{"compound": "Ag2ZnSnS4", "space_group": "I-42m", "method": "r2SCAN's bands fitted to HSE06's (with spin-orbit coupling)", "HSE06+SOC band gap of the bands used [eV]": 1.33}